First-principles data

1. Ba3Nb2SnO9 (P-3m1): DFT (PBEsol) theoretical electronic band gap 0.00 eV
2. trigonal Al2Mn3PdZr2 (P3m1): SOGGA net spin moment 0.95 μB per atom
3. monoclinic InSn4AuSb4 (P2), P = 6 GPa: DFT (PBEsol) mean density of states in a window of roughly ±0.2 eV centred on EF 0.474 states/eV per atom
4. tetragonal In2Lu2La2O (I4/mmm): hybrid DFT (HSE06) lowest zone-centre optic mode frequency (negative when imaginary) 71.27 cm-1
5. cubic YS (F-43m): PET-OMat-S (machine-learned potential) E − E_rocksalt 434.0 meV atom⁻¹
6. trigonal ThNa2As2 (P-3m1): DFT (r2SCAN) Hill shear modulus 29.89 GPa, Young's modulus E in the Hill approximation 73.87 GPa, C11 100.2 GPa, C12 29.72 GPa, C13 27.15 GPa
7. Al7InAs8 (P-3m1), on the lattice of Al7InP8: DFT (LDA) mean density of states in a window of roughly ±0.4 eV centred on EF 0.209 states/eV per atom
8. orthorhombic ordered Mg0.5Cd0.5Te (Amm2), uniaxial strain ε = +1% along [010]: hybrid DFT (HSE06) theoretical electronic band gap 2.17 eV